DFT results

compound & space group & system & functional & remark & energy relative to the ordered R$\bar{3}$m structure [meV/atom] \\
\hline
monoclinic Sb$_2$AsTe & #12 & ordering with P2/m symmetry, 50% of pairs unlike & DFT (LDA) & doubtful: it includes the strain energy of another functional's geometry & -0.150 \\